First-principles data

monoclinic Te6As3P5 [Pm] was studied in r2SCAN+D3(BJ) (remark: doubtful: it includes the strain energy of another functional's geometry), where its energy of mixing from Te3As4 and Te3P4 in the R-3m structure equals -4.259 meV/atom.